{"formula": "BiRhMg2", "sg": "P4/mmm", "xc": "r²SCAN", "calculated band gap [eV]": 0.00}
{"formula": "SnFeZnF6", "sg": "C2", "xc": "r2SCAN+U", "calculated band gap [eV]": 2.78}
{"formula": "PtBa2Se", "sg": "P4/mmm", "xc": "HSE", "calculated band gap [eV]": 1.60}
{"formula": "UAuSn", "sg": "P63/mmc", "xc": "r²SCAN", "calculated band gap [eV]": 0.00, "measured": "band gap = 0 eV (CaIn2 type, metallic, no gap)"}
{"formula": "Ga4In5Cs3", "sg": "I-4m2", "xc": "HSE", "calculated band gap [eV]": 0.47}
{"formula": "Cr2BiRbO8", "sg": "Pnna", "xc": "HSE", "calculated band gap [eV]": 3.39}
{"formula": "Cu2La2O5", "sg": "P-1", "xc": "HSE", "calculated band gap [eV]": 2.59}
{"formula": "AuCa2Sr2", "sg": "C2/m", "xc": "r²SCAN", "calculated band gap [eV]": 0.00}
{"formula": "lead(II) zirconate", "sg": "Cm", "xc": "GW (G0W0@r2SCAN)", "calculated band gap [eV]": 4.02}
{"formula": "Rh2PdPt9", "sg": "P4/mmm", "xc": "r²SCAN", "calculated band gap [eV]": 0.00}
{"formula": "PtMgPr", "sg": "P-62m", "xc": "r²SCAN", "remark": "4f levels left out", "calculated band gap [eV]": 0.00}
{"formula": "calcium pernitride", "sg": "I4/mmm", "xc": "HSE", "calculated band gap [eV]": 0.84}
{"formula": "IrRh6Sc", "sg": "P4/mmm", "xc": "HSE", "calculated band gap [eV]": 0.00}
{"formula": "Na3AlF7", "sg": "P-1", "xc": "HSE", "calculated band gap [eV]": 3.38}
{"formula": "Sn2Pd2La", "sg": "P21/m", "xc": "r²SCAN", "calculated band gap [eV]": 0.00}
{"formula": "LaTa2O5N", "sg": "Pc", "xc": "r²SCAN", "calculated band gap [eV]": 2.73}